{"compound": "S3SeSnTi(110) surface", "space_group": "Imm2", "system": "film thickness 5.0 Å", "method": "hybrid DFT (HSE06)", "DOS within ~0.2 eV of EF [states/eV per atom]": 0.190}
{"compound": "Co2Ge2Tm(100) surface", "space_group": "I4/mmm", "system": "film thickness 3.9 Å", "method": "DFT (r2SCAN)", "remark": "doubtful: the cell isn't fully relaxed", "DOS within ~0.2 eV of EF [states/eV per atom]": 1.068, "spin polarisation in the vicinity of the Fermi level [%]": -51.66, "largest single-site spin moment (m_max) [μ_B]": 1.480}
{"compound": "BiCoCuIn(110) surface", "space_group": "Pmc21", "system": "film thickness 6.4 Å", "method": "PBEsol+SOC", "DOS within ~0.2 eV of EF [states/eV per atom]": 0.841, "largest single-site spin moment (m_max) [μ_B]": 1.143, "maximum absolute site-resolved orbital moment m_orb [μ_B]": 0.118}
{"compound": "MgZr3(100) surface", "space_group": "Pmmn", "system": "film thickness 10.3 Å", "method": "r2SCAN+SOC", "DOS within ~0.2 eV of EF [states/eV per atom]": 1.057}